Computed values

Rb3YAc2Se6 (C2/m) was studied in r2SCAN+rVV10, where its nearest-neighbour Y–Se distance equals 2.92 Å, its nearest-neighbour Ac–Se distance equals 3.11 Å and its nearest-neighbour Rb–Se distance equals 3.41 Å.